Simulation summary

crystal & symmetry & system & theory & remark & result \\
\hline
Pb4STe3 & P4/mmm & +2% uniaxial strain along [001] & HSE06 hybrid DFT & - & calculated band gap 0.57 eV \\
orthorhombic Ba₃Sn₂O₇ & Cmmm, No. 65 & - & MACE-MPA-0 (machine-learned potential) & - & volume 16.7 Å³ per atom \\
rhombohedral TlCrF₆ & R-3, No. 148 & - & DFT (PBEsol) & - & largest spin moment on one atom 2.707 μB; magnetocrystalline anisotropy (positive for an easy axis) -0.004 meV/atom; magnetocrystalline anisotropy per volume (positive for an easy axis) -0.053 MJ/m³; orbital moment of the most magnetic element -0.044 μB \\
GaAl4BSb6 & P3m1 & - & r2SCAN meta-GGA & - & density 4.605 g/cm³; mean distance to the nearest neighbour 2.573 Å; lattice constant a 4.270 Å; lattice constant c 20.98 Å; mean distance from the Sb site to its first shell of neighbours 2.617 Å \\
hexagonal Ti₂PSn & P6₃/mmc, No. 194 & - & MS2 & - & volume 17.8 Å³ per atom \\
SrAu2SnSe4 & I222 & at 8 GPa & r2SCAN meta-GGA & - & lattice constant a 6.706 Å; lattice constant b 7.367 Å; lattice constant c 7.727 Å; density 7.971 g/cm³; mean distance to the nearest neighbour 2.526 Å; shortest distance from Sr to its first shell of neighbours 3.075 Å \\
LuHfN2 & R-3m & - & DFT (PBEsol) & - & density of states within about 0.2 eV of the Fermi level 0.210 states/eV per atom; mean Fermi velocity 9.243 10⁵ m/s \\
Ba2La2CuAgO8 & Amm2 & - & r2SCAN meta-GGA & - & volume 14.8 Å³ per atom \\
Ag2O3 & Fdd2 & +1% biaxial strain in the (100) plane & r2SCAN meta-GGA & - & longest distance from Ag to its first shell of neighbours 2.047 Å; strain normal to the (100) plane -0.742 % \\
CrWCo10 & Cm & - & DFT (PBEsol) & doubtful & magnetic moment 0.78 μB per atom \\
CuMn2O4 & Fd-3m & spins up-up-down-down & MS2 & - & calculated band gap 0.00 eV \\
monoclinic ordered Ga₀.₅Al₁.₅NAs & Cm, No. 8 & - & r2SCAN meta-GGA & - & density of states within about 0.2 eV of the Fermi level 0.018 states/eV per atom \\
monoclinic indium bismuthide & P2₁/m, No. 11 & - & DFT (PBEsol) & doubtful & energy relative to the P2/m order with 50% unlike pairs 10.81 meV/atom \\
rhombohedral Ga₄AlN₂As₃ & R3m, No. 160 & -1% biaxial strain in the (0001) plane & r2SCAN meta-GGA & - & lattice constant a 3.635 Å; lattice constant c 45.75 Å; density 5.316 g/cm³; mean distance to the nearest neighbour 2.165 Å; shortest distance from N to its first shell of neighbours 1.949 Å; longest distance from N to its first shell of neighbours 2.163 Å \\
ScP & Fm-3m & on the lattice of GaP & DFT (PBEsol) & - & density of states within about 0.2 eV of the Fermi level 0.135 states/eV per atom; shear modulus (Hill average) 76.62 GPa; Young's modulus (Hill average) 196.0 GPa; elastic constant C11 351.2 GPa; elastic constant C12 45.98 GPa; elastic constant C44 46.42 GPa \\
monoclinic ordered In₁.₅Ga₀.₅S₂Te & Cm, No. 8 & at 4.5 GPa & r2SCAN meta-GGA & - & volume 25.8 Å³ per atom \\
orthorhombic Ag₅Ge & Amm2, No. 38 & - & vdW-DF & doubtful: it includes the strain energy of another functional's geometry & formation energy 0.14 eV per atom \\
higher manganese silicide Mn₄Si₇ & - & +1.6% uniaxial strain along [001] & LAK & doubtful & hole mass (harmonic mean over directions) 2.557 m_e \\
tetragonal BiFe₂AlO₆ & P4/mmm, No. 123 & - & revTPSS & - & calculated band gap 0.00 eV \\
Co2PdMn4 & I4mm & - & r2SCAN meta-GGA & not the ground state; doubtful & density of states within about 0.2 eV of the Fermi level 0.771 states/eV per atom; spin polarisation near the Fermi level -6.88 %; largest spin moment on one atom 3.170 μB \\
monoclinic BeZnHgSe₃ & Cm, No. 8 & - & r2SCAN meta-GGA & - & volume 22.6 Å³ per atom \\
rhombohedral Mg₇SnO₈ & R-3m, No. 166 & - & MACE-MPA-0 (machine-learned potential) & - & bulk modulus 141 GPa \\
Ti3Pt4Bi4 & I-42m & -1% biaxial strain in the (100) plane & DFT (PBEsol) & - & volume 22.3 Å³ per atom \\
tetragonal Ir₄Hg₃Si & I4/mmm, No. 139 & - & r2SCAN meta-GGA & - & formation energy 0.38 eV per atom \\
RbCrVCl6 & P-31c & +1.5% biaxial strain in the (0001) plane & HSE06 hybrid DFT & - & volume 29.0 Å³ per atom \\
orthorhombic Fe₁₄AlSn & Cmmm, No. 65 & -1% biaxial strain in the (010) plane & r2SCAN meta-GGA & doubtful & energy relative to the unstrained cell 2.228 meV/atom; mean in-plane stress, positive in tension -3.180 GPa \\
monoclinic MgSnAs₂O₈ & C2/m, No. 12 & - & HSE06+BSE & - & refractive index at 589 nm with excitons 1.871 \\
orthorhombic InB₃PBi₃ & Pmm2, No. 25 & - & HSE06 hybrid DFT & - & calculated band gap 0.00 eV \\
orthorhombic YPdMn & Pmma, No. 51 & - & WC & not the ground state; doubtful: it includes the strain energy of another functional's geometry & formation energy -0.21 eV per atom \\
orthorhombic chromium diarsenide & Pnn2, No. 34 & at 7.5 GPa & N12 & - & calculated band gap 0.00 eV \\
TlUF6 & R-3 & - & r2SCAN meta-GGA & doubtful & lowest optical phonon at the zone centre (negative if imaginary) 43.35 cm⁻¹ \\
orthorhombic Co₂Pd₃Ni₃ & Pmmm, No. 47 & - & DFT (PBEsol) & - & lowest optical phonon at the zone centre (negative if imaginary) 126.3 cm⁻¹ \\